DFT results

La$_3$CuSnS$_7$ (P6$_3$) by r2SCAN with spin–orbit coupling -> 900 K conductivity-to-relaxation-time ratio (undoped) 1.9e-05 ×10¹⁸ per Ω m s
LaTeCl (P4/nmm) by r2SCAN with spin–orbit coupling (remark: The undoped crystal's own electrons and holes change the coefficient by 10 μV/K or more up to 10¹⁹ per cm³ at 900 K, and the second set's often at heavier doping and lower temperature too. Those values hang on the gap, and on giving electrons and holes the same relaxation time. r2SCAN usually makes a gap too narrow. HSE06 gives these bands a gap of 0.89 eV) -> intrinsic a-axis conductivity normalised by the relaxation time τ at 300 K 2e-06 ×10¹⁸ per Ω m s, ratio of c-axis electrical conductivity to relaxation time at 300 K without doping 1.3e-06 ×10¹⁸ per Ω m s
Sn3O4 (P42/mbc) by r2SCAN with spin–orbit coupling -> 900 K conductivity-to-relaxation-time ratio (undoped) 8.5e-05 ×10¹⁸ per Ω m s
orthorhombic perovskite barium zirconium sulfide by r2SCAN with spin–orbit coupling (remark: The undoped crystal's own electrons and holes change the coefficient by 10 μV/K or more up to 10¹⁸ per cm³ at 900 K, and the second set's often at heavier doping and lower temperature too. Those values hang on the gap, and on giving electrons and holes the same relaxation time. r2SCAN usually makes a gap too narrow. HSE06 gives these bands a gap of 1.75 eV) -> intrinsic a-axis conductivity normalised by the relaxation time τ at 600 K 3.2e-05 ×10¹⁸ per Ω m s, conductivity-to-relaxation-time ratio (undoped, b direction, 600 K) 5e-05 ×10¹⁸ per Ω m s, ratio of c-axis electrical conductivity to relaxation time at 600 K without doping 2.9e-05 ×10¹⁸ per Ω m s
SrIn2N2 (P63/mmc) by r2SCAN with spin–orbit coupling (remark: The undoped crystal's own electrons and holes change the coefficient by 10 μV/K or more up to 10¹⁹ per cm³ at 900 K, and the second set's often at heavier doping and lower temperature too. Those values hang on the gap, and on giving electrons and holes the same relaxation time. r2SCAN usually makes a gap too narrow. HSE06 gives these bands a gap of 1.12 eV) -> 300 K conductivity-to-relaxation-time ratio (undoped) 1e-05 ×10¹⁸ per Ω m s
Bi$_4$In$_2$S$_9$ (P-3c1) by HSE06 with spin–orbit coupling -> ratio of c-axis electrical conductivity to relaxation time at 600 K without doping 0.00051 ×10¹⁸ per Ω m s, ratio of c-axis electrical conductivity to relaxation time at 900 K without doping 0.014 ×10¹⁸ per Ω m s
Ba3Sc2S6 (I4/mmm) by r2SCAN with spin–orbit coupling -> intrinsic a-axis conductivity normalised by the relaxation time τ at 600 K 1.7e-05 ×10¹⁸ per Ω m s, ratio of c-axis electrical conductivity to relaxation time at 600 K without doping 4e-08 ×10¹⁸ per Ω m s
lithium uranate (Li$_2$UO$_4$) (Pnma) by r2SCAN with spin–orbit coupling -> intrinsic a-axis conductivity normalised by the relaxation time τ at 900 K 7.1e-06 ×10¹⁸ per Ω m s, conductivity-to-relaxation-time ratio (undoped, b direction, 900 K) 0.00015 ×10¹⁸ per Ω m s, ratio of c-axis electrical conductivity to relaxation time at 900 K without doping 9.1e-05 ×10¹⁸ per Ω m s
Bi$_4$Te$_3$S$_3$ (R3m) by r2SCAN with spin–orbit coupling (remark: The undoped crystal's own electrons and holes change the coefficient by 10 μV/K or more up to 10¹⁹ per cm³ at 300 K, up to 10²⁰ at 600 K and up to 10²⁰ at 900 K, and the second set's often at heavier doping and lower temperature too. Those values, of which some even have their sign reversed, hang on the gap, and on giving electrons and holes the same relaxation time. r2SCAN usually makes a gap too narrow. HSE06 gives these bands a gap of 0.03 eV) -> ratio of c-axis electrical conductivity to relaxation time at 300 K without doping 0.26 ×10¹⁸ per Ω m s, ratio of c-axis electrical conductivity to relaxation time at 600 K without doping 0.45 ×10¹⁸ per Ω m s, ratio of c-axis electrical conductivity to relaxation time at 900 K without doping 0.60 ×10¹⁸ per Ω m s
Cu$_2$HgGeTe$_2$S$_2$ (Fmm2) by HSE06 with spin–orbit coupling -> 300 K conductivity-to-relaxation-time ratio (undoped) 0.00040 ×10¹⁸ per Ω m s, 600 K conductivity-to-relaxation-time ratio (undoped) 0.062 ×10¹⁸ per Ω m s, 900 K conductivity-to-relaxation-time ratio (undoped) 0.48 ×10¹⁸ per Ω m s
lanthanum copper oxysulfide (LaCuOS) (P4/nmm) by r2SCAN with spin–orbit coupling -> intrinsic a-axis conductivity normalised by the relaxation time τ at 900 K 8e-05 ×10¹⁸ per Ω m s, ratio of c-axis electrical conductivity to relaxation time at 900 K without doping 6.3e-06 ×10¹⁸ per Ω m s
Ba$_2$GeP$_2$ (P2$_1$/c) by r2SCAN with spin–orbit coupling (remark: The undoped crystal's own electrons and holes change the coefficient by 10 μV/K or more up to 10¹⁸ per cm³ at 600 K and up to 10¹⁹ at 900 K, and the second set's often at heavier doping and lower temperature too. Those values, of which some even have their sign reversed, hang on the gap, and on giving electrons and holes the same relaxation time. r2SCAN usually makes a gap too narrow. HSE06 gives these bands a gap of 0.94 eV) -> σ$_3$/τ (undoped, 300 K) 3.5e-06 ×10¹⁸ per Ω m s
Se$_2$S (P2$_1$) by HSE06 with spin–orbit coupling -> intrinsic conductivity per unit relaxation time (σ/τ) along the best-conducting principal axis at T = 900 K 3.2e-05 ×10¹⁸ per Ω m s, undoped electrical conductivity normalised by relaxation time τ (second principal axis, 900 K) 1.5e-05 ×10¹⁸ per Ω m s, σ$_3$/τ (undoped, 900 K) 9.9e-06 ×10¹⁸ per Ω m s
Zn2Ga2O5 (R3m) by r2SCAN with spin–orbit coupling -> intrinsic a-axis conductivity normalised by the relaxation time τ at 900 K 0.00030 ×10¹⁸ per Ω m s, ratio of c-axis electrical conductivity to relaxation time at 900 K without doping 0.00025 ×10¹⁸ per Ω m s
SnGeTe$_2$ (Pnma) by HSE06 with spin–orbit coupling -> 300 K conductivity-to-relaxation-time ratio (undoped) 0.00034 ×10¹⁸ per Ω m s, 600 K conductivity-to-relaxation-time ratio (undoped) 0.084 ×10¹⁸ per Ω m s, 900 K conductivity-to-relaxation-time ratio (undoped) 0.67 ×10¹⁸ per Ω m s
lanthanum disulfide (LaS$_2$) (Pnma) by r2SCAN with spin–orbit coupling (remark: The undoped crystal's own electrons and holes change the coefficient by 10 μV/K or more up to 10¹⁸ per cm³ at 900 K, and the second set's often at heavier doping and lower temperature too. Those values hang on the gap, and on giving electrons and holes the same relaxation time. r2SCAN usually makes a gap too narrow. HSE06 gives these bands a gap of 1.30 eV) -> conductivity-to-relaxation-time ratio (undoped, b direction, 900 K) 0.016 ×10¹⁸ per Ω m s
Cd$_4$ZnTe$_5$ (R3m) by r2SCAN with spin–orbit coupling (remark: The undoped crystal's own electrons and holes change the coefficient by 10 μV/K or more up to 10¹⁸ per cm³ at 900 K, and the second set's often at heavier doping and lower temperature too. Those values hang on the gap, and on giving electrons and holes the same relaxation time. r2SCAN usually makes a gap too narrow. HSE06 gives these bands a gap of 1.28 eV) -> ratio of c-axis electrical conductivity to relaxation time at 600 K without doping 0.00027 ×10¹⁸ per Ω m s, ratio of c-axis electrical conductivity to relaxation time at 900 K without doping 0.0097 ×10¹⁸ per Ω m s
As$_2$Te$_2$Se (R-3m) by HSE06 with spin–orbit coupling -> intrinsic a-axis conductivity normalised by the relaxation time τ at 300 K 1.9e-05 ×10¹⁸ per Ω m s, ratio of c-axis electrical conductivity to relaxation time at 300 K without doping 6.2e-06 ×10¹⁸ per Ω m s
sodium diselenide (Na$_2$Se$_2$) (P6$_3$/mmc) by HSE06 with spin–orbit coupling -> intrinsic a-axis conductivity normalised by the relaxation time τ at 600 K 1.2e-05 ×10¹⁸ per Ω m s, ratio of c-axis electrical conductivity to relaxation time at 600 K without doping 2.2e-05 ×10¹⁸ per Ω m s
titanium triselenide (TiSe$_3$) (P2$_1$/m) by HSE06 with spin–orbit coupling -> 900 K conductivity-to-relaxation-time ratio (undoped) 1.0 ×10¹⁸ per Ω m s
half-Heusler TiIrSb by HSE06 with spin–orbit coupling -> 900 K conductivity-to-relaxation-time ratio (undoped) 0.00094 ×10¹⁸ per Ω m s
CuIn$_3$P$_2$Te$_2$ (P-4m2) by HSE06 with spin–orbit coupling -> 300 K conductivity-to-relaxation-time ratio (undoped) 1.7e-06 ×10¹⁸ per Ω m s
Sr$_2$AuP (P2$_1$/m) by HSE06 with spin–orbit coupling -> 600 K conductivity-to-relaxation-time ratio (undoped) 0.00012 ×10¹⁸ per Ω m s, 900 K conductivity-to-relaxation-time ratio (undoped) 0.010 ×10¹⁸ per Ω m s
CuYSrTe2S (#63) by r2SCAN with spin–orbit coupling (remark: The undoped crystal's own electrons and holes change the coefficient by 10 μV/K or more up to 10¹⁸ per cm³ at 900 K, and the second set's often at heavier doping and lower temperature too. Those values hang on the gap, and on giving electrons and holes the same relaxation time. r2SCAN usually makes a gap too narrow. HSE06 gives these bands a gap of 1.04 eV) -> 300 K conductivity-to-relaxation-time ratio (undoped) 1.5e-06 ×10¹⁸ per Ω m s
Ba2Sr2Bi2S (I4/mmm) by HSE06 with spin–orbit coupling -> intrinsic a-axis conductivity normalised by the relaxation time τ at 300 K 1.6e-05 ×10¹⁸ per Ω m s, intrinsic a-axis conductivity normalised by the relaxation time τ at 600 K 0.015 ×10¹⁸ per Ω m s, intrinsic a-axis conductivity normalised by the relaxation time τ at 900 K 0.19 ×10¹⁸ per Ω m s, ratio of c-axis electrical conductivity to relaxation time at 600 K without doping 0.0049 ×10¹⁸ per Ω m s, ratio of c-axis electrical conductivity to relaxation time at 900 K without doping 0.055 ×10¹⁸ per Ω m s
CuAlHfS4 (Imma) by HSE06 with spin–orbit coupling -> 600 K conductivity-to-relaxation-time ratio (undoped) 0.00013 ×10¹⁸ per Ω m s, 900 K conductivity-to-relaxation-time ratio (undoped) 0.0082 ×10¹⁸ per Ω m s
La$_3$CuSiS$_7$ (P6$_3$) by r2SCAN with spin–orbit coupling -> 900 K conductivity-to-relaxation-time ratio (undoped) 3.6e-05 ×10¹⁸ per Ω m s
Ba2Ca2As2O (I4/mmm) by r2SCAN with spin–orbit coupling (remark: The undoped crystal's own electrons and holes change the coefficient by 10 μV/K or more up to 10¹⁸ per cm³ at 900 K, and the second set's often at heavier doping and lower temperature too. Those values hang on the gap, and on giving electrons and holes the same relaxation time. r2SCAN usually makes a gap too narrow. HSE06 gives these bands a gap of 0.97 eV) -> 300 K conductivity-to-relaxation-time ratio (undoped) 1.6e-06 ×10¹⁸ per Ω m s
BaZrN$_2$ (P4/nmm) by HSE06 with spin–orbit coupling -> 900 K conductivity-to-relaxation-time ratio (undoped) 3.8e-05 ×10¹⁸ per Ω m s
Dion–Jacobson layered perovskite CsBa$_2$Nb$_3$O$_{10}$ by r2SCAN with spin–orbit coupling -> 900 K conductivity-to-relaxation-time ratio (undoped) 8.4e-05 ×10¹⁸ per Ω m s
Sr2Zn2As3 (C2/m) by HSE06 with spin–orbit coupling -> σ$_3$/τ (undoped, 300 K) 2.4e-06 ×10¹⁸ per Ω m s
Ag$_2$SiS$_3$ (P2$_1$/c) by r2SCAN with spin–orbit coupling -> intrinsic conductivity per unit relaxation time (σ/τ) along the best-conducting principal axis at T = 900 K 0.00011 ×10¹⁸ per Ω m s, undoped electrical conductivity normalised by relaxation time τ (second principal axis, 900 K) 9.9e-05 ×10¹⁸ per Ω m s, σ$_3$/τ (undoped, 900 K) 9.2e-05 ×10¹⁸ per Ω m s